Formula	Case	Functional	Nearest-neighbor Ta-Ga distance (charge state +2) [Å]	Nearest-neighbor Ta-Ga distance (charge state +1) [Å]	Nearest-neighbor Ta-Ga distance (charge state 0) [Å]	Nearest-neighbor Ta-Ga distance (charge state -1) [Å]
3C-GaP	Ta$_{\mathrm{i}}$ defect	HSE06	2.61	2.51	2.49	2.50